wurtzite ZnO co-doped with Na (8.33% of cation sites) and Ga (8.33% of cation sites), stress-free, one quasi-random Zn40Na4Ga4O48 cell, uniform polarization reversal through the layered hexagonal structure by DFT-r2SCAN (remark: the same calculation in r2SCAN+rVV10 missed its lab check; real films switch at far lower fields) => intrinsic coercive field from the path's steepest slope (forward) 16.1 MV/cm, intrinsic coercive field from the path's steepest slope (backward) 15.5 MV/cm